DFT results

K3Ba3VAs4 (P63mc, no. 186), double counting: following, kelvin: 600 / PBEsol+DMFT at 600 K / proportion of states on the magnetic ions at that gap's poorer edge 0.0 %
iron(III) oxychloride (FeOCl) (Pmmn, no. 59), double counting: following, kelvin: 600 / PBEsol+DMFT at 600 K / proportion of states on the magnetic ions at that gap's poorer edge 43 %
Sr2FeAs2 (Ibam, no. 72), double counting: following, kelvin: 600 / PBEsol+DMFT at 600 K / proportion of states on the magnetic ions at that gap's poorer edge 0.0 %
alpha-manganic oxide (Ia-3, no. 206), double counting: following, kelvin: 600 / PBEsol+DMFT at 600 K / proportion of states on the magnetic ions at that gap's poorer edge 68 %
disodium manganate (Na2MnO4) (Cmcm, no. 63), double counting: following, kelvin: 600 / PBEsol+DMFT at 600 K / proportion of states on the magnetic ions at that gap's poorer edge 0.0 %
Sr2FeRuO6 (P-1, no. 2), double counting: following, kelvin: 600 / PBEsol+DMFT at 600 K / proportion of states on the magnetic ions at that gap's poorer edge 9 %
iron thiophosphate (FePS3) (P-1, no. 2), double counting: following, kelvin: 600 / PBEsol+DMFT at 600 K / proportion of states on the magnetic ions at that gap's poorer edge 50 %
LiMnTiI6 (P312, no. 149), double counting: following, kelvin: 600 / PBEsol+DMFT at 600 K / proportion of states on the magnetic ions at that gap's poorer edge 84 %
Li2CrO3 (C2/m, no. 12), double counting: following, kelvin: 600 / PBEsol+DMFT at 600 K / proportion of states on the magnetic ions at that gap's poorer edge 0.0 %
Ba2CoPtO6 (P-3m1), double counting: following, kelvin: 600 / PBEsol+DMFT at 600 K / proportion of states on the magnetic ions at that gap's poorer edge 47 %
KNiO2 (C2/m, no. 12), double counting: following, kelvin: 600 / PBEsol+DMFT at 600 K / proportion of states on the magnetic ions at that gap's poorer edge 52 %
Mn5CrO8 (C2/m) / PBEsol+DMFT at 600 K / proportion of states on the magnetic ions at that gap's poorer edge 48 %
KLiNi2O4 (Cmcm, no. 63) / PBEsol+DMFT at 600 K / proportion of states on the magnetic ions at that gap's poorer edge 0.0 %
vanadium trichloride (VCl3) (R-3, no. 148), double counting: following, kelvin: 600 / PBEsol+DMFT at 600 K / proportion of states on the magnetic ions at that gap's poorer edge 81 %
Y2FeMoO7 (Imma, no. 74), double counting: following, kelvin: 600 / PBEsol+DMFT at 600 K / proportion of states on the magnetic ions at that gap's poorer edge 0.0 %
ferric niobate (FeNbO4) (C2/m, no. 12) / PBEsol+DMFT at 600 K / proportion of states on the magnetic ions at that gap's poorer edge 1 %